Relaxed structures from a DFT study of O on P's site at the In core of the perfect 60° dislocation in InP (F-43m)

They can include metastable forms and reference structures, such as a clean host or a free molecule. Learned potentials proposed many of the starting structures, and made any amorphous part.

The defect in the dipole's cell (In288OP287, charge +1), relaxed in r2SCAN:
576
Lattice="19.6787 -20.5315 -0.9592 23.5939 20.5315 0.4259 0 0 16.707" pbc="T T T"
P 23.93 -3.843 -0.065
In 19.05 -2.97 -0.071
In 26.335 -2.983 -0.055
P 16.709 -3.873 0.038
P 21.71 -7.252 0.122
P 29.081 -7.201 0.133
In 24.113 -6.405 0.09
P 31.554 -3.582 0.084
P 21.517 -17.537 0.215
In 23.976 -16.662 0.206
P 24.138 -14.094 0.225
In 26.584 -13.265 0.228
P 26.639 -10.677 0.19
In 21.779 -9.813 0.2
In 29.072 -9.818 0.213
In 16.906 -6.409 0.207
In 31.501 -6.24 0.189
P 11.411 -0.622 0.241
In 16.817 -16.666 0.272
P 16.955 -14.115 0.342
In 19.352 -13.233 0.266
P 19.38 -10.678 0.263
In 14.625 -9.832 0.403
P 14.549 -7.305 0.412
In 34.148 -2.854 0.394
P 12.245 -10.693 0.544
In 12.053 -3.075 0.459
P 34.946 -0.373 0.547
In 9.822 -6.609 0.647
P 42.1 -0.456 0.576
In 37.439 0.462 0.625
P 7.407 -7.33 0.774
P 9.794 -4.123 0.807
P 38.007 2.973 0.771
In 5.345 -2.939 0.937
In 33.472 4.047 0.945
In 35.86 7.328 0.904
P 33.455 6.556 1.004
P 6.025 -0.453 1.145
In 1.295 0.466 1.104
P 31.117 3.172 1.097
In 31.018 10.687 1.118
In 8.564 0.382 1.168
P 9.211 2.895 1.195
In 28.676 7.34 1.175
P 28.625 9.865 1.211
In 11.795 3.599 1.277
P 11.775 6.248 1.254
P 26.325 6.416 1.305
In 14.19 7.2 1.317
P 14.207 9.821 1.254
P 21.487 9.814 1.341
In 16.636 10.684 1.311
In 23.888 10.688 1.309
P 23.945 13.246 1.348
P 16.708 13.285 1.31
In 26.343 14.142 1.303
P 16.866 2.957 1.44
In 26.463 3.872 1.362
P 19.122 6.393 1.379
In 21.527 7.25 1.369
In 19.162 14.111 1.354
P 19.359 16.68 1.412
P 26.531 16.692 1.4
In 21.834 17.554 1.432
P 14.923 -0.551 1.466
P 24.123 2.957 1.466
In 19.273 3.826 1.469
In 17.267 0.405 1.627
P 22.185 -0.458 1.711
P 29.336 -0.426 1.716
In 24.555 0.425 1.688
P 20.28 -3.845 2.037
In 22.66 -2.986 1.997
P 27.674 -3.81 2.062
In 15.496 -3.001 2.108
In 30.109 -2.901 2.119
In 31.42 0.858 2.073
P 25.369 -7.248 2.187
In 20.486 -6.396 2.204
In 27.788 -6.388 2.205
In 20.359 -16.657 2.307
P 20.525 -14.099 2.348
In 22.943 -13.233 2.313
P 22.99 -10.667 2.289
P 30.275 -10.731 2.313
In 25.41 -9.823 2.271
P 18.108 -7.269 2.295
P 32.721 -7.167 2.296
P 17.936 -17.564 2.351
In 15.813 -13.22 2.441
In 18.192 -9.814 2.355
In 35.182 -6.37 2.441
P 15.809 -10.685 2.478
In 13.358 -6.469 2.514
P 13.215 -3.95 2.524
P 35.362 -3.784 2.476
In 11.049 -9.897 2.648
In 37.883 -2.977 2.56
P 11.012 -7.392 2.718
P 38.533 -0.472 2.696
In 40.994 0.445 2.677
In 34.062 0.686 2.789
In 6.28 -6.445 2.881
In 8.763 -3.174 2.924
In 36.971 3.939 2.877
P 6.362 -3.911 3.007
P 34.586 3.157 3.011
P 37.021 6.461 2.969
In 32.274 7.364 3.111
P 2.416 -0.429 3.192
In 4.896 0.458 3.226
In 29.934 4.05 3.187
P 32.225 9.877 3.184
P 9.514 -0.733 3.287
P 5.475 2.986 3.252
In 7.987 3.791 3.278
P 8.103 6.377 3.281
P 29.881 6.554 3.259
In 10.568 7.177 3.328
In 12.999 10.736 3.325
In 27.454 10.709 3.318
In 13.554 0.256 3.431
P 13.142 2.84 3.388
P 15.456 6.369 3.42
In 25.127 7.275 3.4
P 17.856 9.826 3.407
P 25.071 9.825 3.392
In 20.279 10.676 3.425
P 20.346 13.247 3.444
P 27.478 13.25 3.379
In 22.77 14.116 3.44
P 27.665 3.008 3.458
In 15.559 3.779 3.496
In 22.913 3.838 3.547
P 22.747 6.395 3.461
In 17.875 7.242 3.454
P 22.98 16.676 3.516
In 25.41 17.587 3.495
P 20.531 2.97 3.577
P 18.556 -0.452 3.756
P 25.763 -0.477 3.829
In 20.932 0.426 3.767
In 28.075 0.494 3.759
P 23.929 -3.85 4.109
In 19.049 -2.971 4.105
In 26.337 -2.995 4.112
P 16.708 -3.875 4.214
P 21.708 -7.256 4.298
P 29.084 -7.199 4.307
In 24.112 -6.41 4.263
P 31.569 -3.578 4.259
P 21.511 -17.537 4.39
In 23.972 -16.662 4.382
P 24.136 -14.095 4.401
In 26.583 -13.264 4.404
In 19.35 -13.235 4.442
P 19.379 -10.68 4.439
P 26.64 -10.676 4.365
In 21.777 -9.815 4.376
In 29.073 -9.815 4.388
In 16.905 -6.412 4.383
In 31.506 -6.235 4.36
P 11.411 -0.624 4.417
In 16.819 -16.669 4.451
P 16.954 -14.117 4.518
In 14.624 -9.837 4.577
P 14.548 -7.309 4.588
In 12.053 -3.076 4.635
In 34.186 -2.88 4.574
P 12.246 -10.705 4.717
In 9.82 -6.61 4.822
P 42.101 -0.458 4.767
In 37.456 0.452 4.799
P 7.409 -7.34 4.948
P 34.99 -0.407 4.874
P 9.795 -4.124 4.982
P 38.014 2.965 4.952
In 5.339 -2.936 5.111
In 33.469 4.05 5.126
In 35.865 7.313 5.072
P 33.455 6.556 5.186
P 6.019 -0.45 5.32
In 8.559 0.383 5.343
In 1.293 0.466 5.287
P 31.113 3.165 5.258
In 31.023 10.675 5.29
P 9.211 2.895 5.371
P 11.775 6.249 5.428
In 28.682 7.329 5.375
P 14.207 9.822 5.426
P 28.628 9.855 5.396
In 11.795 3.6 5.453
In 26.472 3.873 5.547
P 26.326 6.416 5.488
In 14.189 7.202 5.491
In 21.524 7.255 5.543
P 21.482 9.82 5.513
In 16.637 10.682 5.492
In 23.883 10.692 5.484
P 16.71 13.274 5.491
P 23.939 13.251 5.521
In 19.159 14.104 5.539
In 26.338 14.146 5.475
P 14.925 -0.551 5.641
P 16.866 2.956 5.615
In 19.272 3.827 5.644
P 19.12 6.395 5.55
P 19.371 16.671 5.609
P 26.523 16.697 5.573
In 21.837 17.553 5.616
P 24.13 2.959 5.651
In 17.269 0.404 5.8
P 22.177 -0.459 5.898
P 29.325 -0.43 5.886
In 24.543 0.426 5.891
P 20.278 -3.847 6.213
P 27.668 -3.816 6.237
In 22.658 -2.988 6.169
In 31.433 0.831 6.187
In 15.496 -3.001 6.284
In 30.101 -2.907 6.271
In 25.409 -9.826 6.446
P 25.367 -7.251 6.363
In 20.484 -6.397 6.378
In 27.786 -6.394 6.375
P 17.935 -17.565 6.533
In 20.359 -16.657 6.485
P 20.524 -14.1 6.524
In 22.942 -13.235 6.489
P 22.988 -10.669 6.465
P 30.274 -10.734 6.489
In 18.191 -9.815 6.531
P 18.107 -7.27 6.471
P 32.721 -7.174 6.47
In 15.813 -13.221 6.616
In 35.183 -6.381 6.619
P 15.808 -10.686 6.654
In 13.358 -6.47 6.689
P 13.215 -3.95 6.7
P 35.362 -3.793 6.683
In 37.882 -2.98 6.746
In 11.049 -9.899 6.818
P 11.011 -7.394 6.891
P 38.52 -0.471 6.895
In 40.988 0.444 6.868
In 34.032 0.681 7.047
In 6.28 -6.444 7.05
In 8.763 -3.174 7.097
In 36.973 3.937 7.051
P 37.02 6.459 7.145
P 6.362 -3.91 7.178
P 34.587 3.15 7.195
In 32.277 7.36 7.294
P 2.416 -0.43 7.374
In 4.896 0.458 7.405
P 5.473 2.986 7.428
In 29.965 3.995 7.388
P 32.225 9.872 7.362
P 9.514 -0.733 7.46
In 7.986 3.79 7.454
P 8.102 6.375 7.456
P 29.897 6.511 7.45
In 10.568 7.174 7.504
In 13 10.73 7.498
In 27.448 10.72 7.488
In 13.556 0.256 7.606
P 13.141 2.839 7.563
P 27.676 3.001 7.646
P 15.456 6.366 7.594
P 22.741 6.397 7.635
In 17.876 7.235 7.63
In 25.121 7.276 7.576
P 17.859 9.816 7.583
P 25.069 9.827 7.565
In 20.279 10.672 7.605
P 20.349 13.243 7.626
P 27.476 13.258 7.55
In 22.771 14.116 7.619
In 15.558 3.777 7.671
In 22.909 3.842 7.723
P 22.983 16.675 7.699
In 25.412 17.586 7.675
P 20.528 2.971 7.753
P 18.549 -0.453 7.934
In 20.921 0.427 7.948
P 25.793 -0.468 8.018
In 28.118 0.494 7.957
P 23.923 -3.85 8.283
In 19.05 -2.97 8.281
In 26.327 -2.994 8.281
In 24.109 -6.411 8.436
P 16.709 -3.873 8.39
P 31.548 -3.6 8.425
P 26.636 -10.68 8.541
P 21.706 -7.255 8.473
P 29.077 -7.208 8.481
In 31.499 -6.258 8.531
P 21.513 -17.538 8.567
In 16.82 -16.665 8.63
In 23.974 -16.664 8.559
P 24.136 -14.096 8.577
In 26.582 -13.268 8.58
In 19.351 -13.234 8.618
P 19.378 -10.679 8.615
In 21.777 -9.815 8.551
In 29.07 -9.824 8.564
In 16.906 -6.41 8.559
P 11.412 -0.623 8.591
P 16.954 -14.114 8.695
In 14.625 -9.832 8.752
P 14.549 -7.305 8.763
In 12.053 -3.076 8.811
In 34.137 -2.894 8.752
P 12.245 -10.695 8.89
In 9.822 -6.609 8.997
P 42.095 -0.457 8.955
In 37.432 0.466 8.985
P 7.408 -7.331 9.121
P 38.007 2.975 9.136
P 9.795 -4.123 9.157
P 34.928 -0.412 9.174
In 35.864 7.326 9.242
In 5.346 -2.938 9.286
In 33.493 4.046 9.309
P 33.46 6.552 9.369
P 6.024 -0.452 9.495
In 8.563 0.382 9.518
In 1.291 0.466 9.468
P 9.21 2.894 9.546
P 31.167 3.096 9.477
In 28.67 7.345 9.531
In 31.019 10.687 9.46
In 11.794 3.596 9.629
P 11.774 6.244 9.604
P 14.207 9.812 9.599
P 28.624 9.868 9.562
In 26.472 3.87 9.729
P 19.118 6.393 9.73
P 26.323 6.415 9.66
In 14.189 7.194 9.667
In 21.523 7.251 9.721
P 21.485 9.814 9.69
In 16.64 10.661 9.669
In 23.885 10.69 9.66
P 23.944 13.248 9.697
P 16.719 13.254 9.66
In 19.164 14.103 9.722
In 26.342 14.145 9.653
P 26.531 16.695 9.748
P 14.923 -0.551 9.819
P 16.863 2.956 9.792
P 24.127 2.961 9.825
In 19.27 3.826 9.822
P 19.365 16.673 9.799
In 21.837 17.552 9.798
In 17.266 0.405 9.98
P 22.174 -0.459 10.072
P 29.411 -0.411 10.082
In 24.538 0.429 10.062
In 22.66 -2.986 10.349
P 20.28 -3.844 10.39
P 27.647 -3.821 10.409
In 30.065 -2.92 10.411
P 25.358 -7.254 10.538
In 27.775 -6.402 10.543
In 15.497 -3 10.461
P 22.986 -10.67 10.641
In 25.406 -9.829 10.621
P 18.11 -7.263 10.648
P 32.714 -7.194 10.644
In 20.488 -6.394 10.556
In 31.495 0.853 10.63
P 17.938 -17.562 10.71
In 20.363 -16.657 10.66
P 20.524 -14.099 10.701
In 22.942 -13.236 10.666
P 30.269 -10.743 10.666
In 18.196 -9.807 10.707
In 15.824 -13.204 10.792
P 15.813 -10.672 10.83
In 35.188 -6.435 10.784
P 35.362 -3.819 10.832
In 13.36 -6.466 10.866
P 13.216 -3.948 10.877
In 37.902 -2.966 10.945
In 11.052 -9.893 10.996
In 40.973 0.449 11.049
P 11.013 -7.389 11.068
P 38.481 -0.446 11.091
In 6.282 -6.444 11.229
In 36.994 3.986 11.232
In 8.765 -3.175 11.275
P 37.024 6.5 11.32
P 6.363 -3.91 11.357
In 34.273 0.71 11.448
P 34.604 3.21 11.411
P 2.425 -0.432 11.547
In 29.962 4.047 11.539
In 32.267 7.387 11.458
P 32.223 9.895 11.533
P 9.515 -0.733 11.638
In 4.903 0.456 11.58
P 5.474 2.985 11.605
In 7.987 3.787 11.63
P 8.1 6.372 11.633
P 29.883 6.551 11.604
P 13.14 2.839 11.74
In 10.566 7.166 11.68
P 25.07 9.827 11.742
In 12.998 10.709 11.673
In 27.451 10.716 11.666
P 27.478 13.255 11.728
In 13.554 0.256 11.784
P 27.692 2.989 11.808
In 15.557 3.777 11.849
P 15.454 6.365 11.773
P 22.743 6.396 11.812
In 17.875 7.231 11.81
In 25.123 7.278 11.751
P 17.859 9.812 11.766
In 20.282 10.664 11.78
P 20.357 13.233 11.801
In 22.778 14.11 11.795
In 25.422 17.584 11.849
P 20.526 2.971 11.93
In 22.907 3.841 11.899
P 22.996 16.668 11.87
P 18.551 -0.451 12.112
In 20.925 0.428 12.126
In 28.102 0.464 12.124
P 25.778 -0.476 12.185
P 23.927 -3.849 12.464
In 19.051 -2.968 12.459
In 26.332 -2.995 12.472
In 24.112 -6.409 12.618
P 16.71 -3.87 12.568
P 31.423 -3.69 12.604
P 21.513 -17.537 12.744
In 23.974 -16.666 12.735
P 26.624 -10.691 12.719
In 21.783 -9.81 12.73
In 29.057 -9.85 12.743
P 21.709 -7.251 12.651
P 29.032 -7.239 12.661
In 16.909 -6.406 12.737
In 31.451 -6.355 12.713
In 16.858 -16.628 12.809
P 24.132 -14.099 12.755
In 26.577 -13.276 12.758
In 19.364 -13.219 12.796
P 19.384 -10.668 12.793
P 11.411 -0.623 12.77
P 16.967 -14.085 12.873
In 14.63 -9.824 12.932
P 14.552 -7.299 12.942
In 33.962 -3.378 12.88
In 12.053 -3.075 12.989
P 12.25 -10.681 13.071
P 42.11 -0.461 13.116
In 9.822 -6.609 13.176
O 35.35 0.195 13.208
In 37.453 0.599 13.166
P 7.408 -7.332 13.3
P 9.795 -4.123 13.336
P 38.045 3.069 13.319
In 35.873 7.342 13.43
In 5.347 -2.938 13.465
In 33.467 4.136 13.502
P 33.452 6.625 13.544
In 1.302 0.466 13.639
P 31.132 3.191 13.617
In 31.02 10.685 13.642
P 6.027 -0.453 13.674
In 8.565 0.381 13.697
P 9.211 2.894 13.724
In 28.676 7.339 13.715
P 28.626 9.864 13.742
In 11.795 3.597 13.807
P 11.774 6.245 13.783
P 26.325 6.416 13.833
In 14.189 7.194 13.846
P 14.206 9.814 13.782
In 23.887 10.688 13.838
P 16.716 13.258 13.847
In 26.344 14.145 13.83
In 31.685 0.72 13.92
In 26.474 3.872 13.877
P 19.119 6.392 13.908
In 21.524 7.25 13.898
P 21.486 9.814 13.869
In 16.639 10.662 13.85
P 23.947 13.246 13.876
In 19.169 14.086 13.892
P 26.532 16.694 13.927
P 14.922 -0.551 13.996
P 16.863 2.956 13.97
P 24.13 2.96 13.996
In 19.27 3.825 14
P 19.396 16.652 13.961
In 21.862 17.548 13.969
P 22.181 -0.457 14.249
P 29.456 -0.399 14.219
In 17.265 0.405 14.156
In 24.548 0.428 14.246
In 22.662 -2.985 14.528
P 20.282 -3.843 14.568
P 27.659 -3.812 14.599
In 15.496 -3 14.638
P 25.363 -7.249 14.719
In 20.488 -6.393 14.735
In 27.78 -6.392 14.744
In 30.078 -2.894 14.677
In 20.367 -16.655 14.84
In 22.944 -13.233 14.845
P 22.988 -10.667 14.82
P 30.272 -10.738 14.845
In 25.408 -9.825 14.803
P 18.11 -7.263 14.826
P 32.716 -7.179 14.83
P 17.945 -17.561 14.886
P 20.527 -14.097 14.879
In 18.196 -9.808 14.887
In 15.821 -13.207 14.976
P 15.812 -10.674 15.009
In 13.359 -6.466 15.045
In 35.183 -6.384 14.962
P 35.335 -3.74 14.985
In 34.251 0.674 15.027
P 13.215 -3.948 15.055
In 37.902 -2.951 15.059
In 11.05 -9.894 15.178
P 11.012 -7.389 15.248
P 38.498 -0.441 15.21
In 40.984 0.451 15.2
In 6.282 -6.444 15.408
In 36.957 3.98 15.422
P 6.363 -3.91 15.535
In 8.765 -3.175 15.453
P 34.582 3.16 15.527
P 37.022 6.494 15.507
P 2.425 -0.433 15.723
In 29.945 4.003 15.726
In 32.258 7.388 15.657
P 32.22 9.896 15.719
P 9.515 -0.733 15.817
In 4.903 0.456 15.758
P 5.475 2.985 15.782
In 7.987 3.788 15.809
P 8.102 6.374 15.811
P 29.885 6.522 15.784
In 27.451 10.718 15.843
P 13.141 2.839 15.918
In 10.568 7.17 15.86
In 25.124 7.274 15.927
P 17.861 9.815 15.944
P 25.072 9.825 15.92
In 13.001 10.719 15.858
P 27.478 13.256 15.907
In 13.555 0.256 15.962
P 27.662 3.006 15.981
In 15.558 3.778 16.027
P 15.455 6.367 15.952
P 22.743 6.396 15.989
In 17.877 7.233 15.988
In 20.283 10.665 15.96
P 20.356 13.234 15.98
In 22.778 14.11 15.972
In 25.422 17.583 16.029
P 20.529 2.971 16.106
In 22.91 3.841 16.071
P 22.995 16.668 16.053
P 18.55 -0.453 16.287
P 25.831 -0.456 16.347
In 20.924 0.427 16.3
In 28.169 0.512 16.263
